Calculated properties

crystal  space group  experimental value  theory  remark  result
In31HfTe16S32  #1  -  r2SCAN+rVV10  the magnetic order is undecided  maximum magnetic moment on an individual atom 0.15 Bohr magnetons; μ_0M_s 0.00 T
La8Cu7AsO24  #221  -  r2SCAN+U  -  maximum magnetic moment on an individual atom 0.80 Bohr magnetons; μ_0M_s 0.00 T; absolute spin polarisation at the Fermi level 85 %
Eu2IrH4  #139  -  DFT (r2SCAN)  -  maximum magnetic moment on an individual atom 6.78 Bohr magnetons; μ_0M_s 1.65 T; absolute spin polarisation at the Fermi level 58 %; E(lowest non-FM order) − E(FM) 27 meV per magnetic atom
ScHf15Ti16Al16  #164  -  DFT (r2SCAN)  the magnetic order is undecided  maximum magnetic moment on an individual atom 0.51 Bohr magnetons; μ_0M_s 0.00 T; absolute spin polarisation at the Fermi level 0.00 %; E(lowest non-FM order) − E(FM) -2 meV per magnetic atom
spinel ZnFe2O4  Fd-3m  ordered moment = 4 μB (spinel, for Fe, extrapolated to 0 K); ZnFe2O4 (spinel, Fd-3m): saturation magnetisation = 0.319 T (film, nanostructure, sputtered, annealed 200 C in air, nanocrystalline, cation-disordered, field in plane)  DFT (r2SCAN)  -  maximum magnetic moment on an individual atom 3.90 Bohr magnetons; μ_0M_s 0.00 T; E(lowest non-FM order) − E(FM) -34 meV per magnetic atom
Tl16Hg7WTe16  #8  -  r2SCAN+rVV10  -  maximum magnetic moment on an individual atom 2.05 Bohr magnetons; μ_0M_s 0.00 T; E(lowest non-FM order) − E(FM) -22 meV per magnetic atom
Fe3Sb2O4Br4  #64  -  r2SCAN+U+rVV10  the magnetic order is undecided  maximum magnetic moment on an individual atom 3.30 Bohr magnetons; μ_0M_s 0.00 T; E(lowest non-FM order) − E(FM) -5 meV per magnetic atom
Pb15Zr16WO48  P1  -  DFT (r2SCAN)  -  maximum magnetic moment on an individual atom 1.57 Bohr magnetons; μ_0M_s 0.00 T; E(lowest non-FM order) − E(FM) -1 meV per magnetic atom
CuNbO3F  #2  -  DFT (r2SCAN)  -  maximum magnetic moment on an individual atom 0.70 Bohr magnetons; μ_0M_s 0.00 T; E(lowest non-FM order) − E(FM) -7 meV per magnetic atom
Cu12RuO4(PO4)3  #8  -  DFT (r2SCAN)  the magnetic order is undecided  maximum magnetic moment on an individual atom 0.41 Bohr magnetons; μ_0M_s 0.03 T; E(lowest non-FM order) − E(FM) -10 meV per magnetic atom
FeCo2Ge2  Pmma  -  DFT (r2SCAN)  the magnetic order is undecided  maximum magnetic moment on an individual atom 2.75 Bohr magnetons; μ_0M_s 0.67 T; absolute spin polarisation at the Fermi level 46 %; E(lowest non-FM order) − E(FM) 3 meV per magnetic atom
LiCeO2  #14  -  DFT (r2SCAN)  the magnetic order is undecided  maximum magnetic moment on an individual atom 0.92 Bohr magnetons; μ_0M_s 0.23 T; E(lowest non-FM order) − E(FM) 0.0 meV per magnetic atom